Computed values

scalar-relativistic ωB97M-V gives an isolated neutral Ge–Tl atom pair (energy: CM frame, scattering: classical, potential: repulsive part, state: lowest found) (remark: not checked against measurements) a σ_m at 100 eV of 4.88 Å², a σ_m at 300 eV of 3.19 Å², a σ_m at 1000 eV of 1.81 Å² and a σ_m at 3000 eV of 0.998 Å². scalar-relativistic PBE0 predicts that an isolated neutral Ag–Hg atom pair (energy: CM frame, scattering: classical, potential: repulsive part, state: lowest found) (remark: not checked against measurements) has a σ_m at 100 eV of 5.77 Å², a σ_m at 300 eV of 3.75 Å², a σ_m at 1000 eV of 2.15 Å² and a σ_m at 3000 eV of 1.21 Å². scalar-relativistic LDA gives an isolated neutral Ni–Xe atom pair (energy: CM frame, scattering: classical, potential: repulsive part, state: lowest found) (remark: not checked against measurements) a σ_m at 100 eV of 4.25 Å², a σ_m at 300 eV of 2.76 Å², a σ_m at 1000 eV of 1.55 Å² and a σ_m at 3000 eV of 0.822 Å². scalar-relativistic Hartree-Fock predicts that an isolated neutral He–Tc atom pair (energy: CM frame, scattering: classical, potential: repulsive part, state: lowest found) (remark: not checked against measurements) has a σ_m at 100 eV of 1.59 Å², a σ_m at 300 eV of 0.808 Å², a σ_m at 1000 eV of 0.329 Å² and a σ_m at 3000 eV of 0.115 Å². scalar-relativistic r²SCAN predicts that an isolated neutral Na–Pd atom pair (energy: CM frame, scattering: classical, potential: repulsive part, state: lowest found) (remark: not checked against measurements) has a σ_m at 100 eV of 3.41 Å², a σ_m at 300 eV of 2.01 Å², a σ_m at 1000 eV of 1.00 Å² and a σ_m at 3000 eV of 0.474 Å². scalar-relativistic r²SCAN gives an isolated neutral He–Zr atom pair (energy: CM frame, scattering: classical, potential: repulsive part, state: lowest found) (remark: not checked against measurements) a σ_m at 100 eV of 1.65 Å², a σ_m at 300 eV of 0.815 Å², a σ_m at 1000 eV of 0.314 Å² and a σ_m at 3000 eV of 0.108 Å². scalar-relativistic PBE0 gives an isolated neutral Mn–In atom pair (energy: CM frame, scattering: classical, potential: repulsive part, state: lowest found) (remark: not checked against measurements) a σ_m at 100 eV of 4.48 Å², a σ_m at 300 eV of 2.69 Å², a σ_m at 1000 eV of 1.43 Å² and a σ_m at 3000 eV of 0.761 Å². scalar-relativistic LDA predicts that an isolated neutral Sc–Os atom pair (energy: CM frame, scattering: classical, potential: repulsive part, state: lowest found) (remark: not checked against measurements) has a σ_m at 100 eV of 3.89 Å², a σ_m at 300 eV of 2.59 Å², a σ_m at 1000 eV of 1.49 Å² and a σ_m at 3000 eV of 0.796 Å². scalar-relativistic Hartree-Fock predicts that an isolated neutral Li–Ca atom pair (energy: CM frame, scattering: classical, potential: repulsive part, state: lowest found) (remark: not checked against measurements) has a σ_m at 100 eV of 1.78 Å², a σ_m at 300 eV of 0.774 Å², a σ_m at 1000 eV of 0.290 Å² and a σ_m at 3000 eV of 0.0965 Å². scalar-relativistic LDA gives an isolated neutral P–Ga atom pair (energy: CM frame, scattering: classical, potential: repulsive part, state: lowest found) (remark: not checked against measurements) a σ_m at 100 eV of 3.06 Å², a σ_m at 300 eV of 1.81 Å², a σ_m at 1000 eV of 0.946 Å² and a σ_m at 3000 eV of 0.444 Å². scalar-relativistic MP2 predicts that an isolated pair of neutral Fe and In atoms (lowest electronic state found, classical scattering by the repulsive part of the potential, by centre-of-mass energy) (remark: not checked against measurements; less sure, as one determinant describes the pair poorly; far from CCSD(T), as second order isn't enough) has a σ_m at 100 eV of 4.39 Å² and a σ_m at 300 eV of 2.71 Å². scalar-relativistic PBE0 predicts that an isolated neutral Se–Br atom pair (energy: CM frame, scattering: classical, potential: repulsive part, state: lowest found) (remark: not checked against measurements) has a σ_m at 100 eV of 4.35 Å², a σ_m at 300 eV of 2.65 Å², a σ_m at 1000 eV of 1.43 Å² and a σ_m at 3000 eV of 0.749 Å².